DFT results

formula, space group, system, method, remark, isotropic hyperfine parameter a of ¹⁸⁹Os [MHz]
quartz (SiO2), P3221, "Os dopant on a Si site, charge -1, spin 3/2, about C2 symmetry, nucleus: Os with 4 O at 1.93 to 1.94 Å, part of the defect and with the most spin", PBEsol on HSE06 geometries, "transition-metal guests' couplings missed their lab check; much of the isotropic part may be the PAW potential's error; the PAW potential made test molecules' isotropic parts too large; the orbital term is left out, and may be large; the isotropic part lacks core polarization", -211
wurtzite ZnO, P63mc, "Os dopant on a Zn site, charge +1, spin 3/2, about Cs symmetry, nucleus: Os with 5 O at 1.96 to 2.25 Å, part of the defect and with the most spin", PBEsol on HSE06 geometries, "transition-metal guests' couplings missed their lab check; the ground state is unsure; much of the isotropic part may be the PAW potential's error; the PAW potential made test molecules' isotropic parts too large; the orbital term is left out, and may be large; the isotropic part lacks core polarization", 139
cubic diamond (C), -, "substitutional Os, charge -1, spin 1/2, about C3v symmetry, nucleus: Os with 12 C at 1.82 to 2.59 Å, part of the defect and with the most spin", HSE06 hybrid DFT, "transition-metal guests' couplings missed their lab check; much of the isotropic part may be the PAW potential's error; the PAW potential made test molecules' isotropic parts too large; the orbital term is left out, and may be large; the isotropic part lacks core polarization; in a test radical the isotropic part was over 25% off the all-electron value", 5.48